Simulation summary

## V7Fe14Ga3Ge4 (space group Immm)
DFT-r2SCAN results
volume: 12.0 Å³ per atom

## NaBaSb (space group P6_3/mmc)
r2SCAN+rVV10 results
volume: 34.5 Å³ per atom